DFT results

A (20-21) slab of Hf3Co2Au3 in P-62m, #189 was studied in r2SCAN, where its surface energy equals 1.85 J/m².
The (331) surface of Mn2VGe in Fm-3m was studied in r2SCAN+rVV10, where its surface energy equals 1.92 J/m².
A (101) slab of Pd3Se in Cmcm, #63 was studied in r2SCAN+rVV10, where its surface energy equals 1.17 J/m².
A (010) slab of HfCrCo in Amm2, #38 was studied in r2SCAN, where its surface energy equals 2.33 J/m².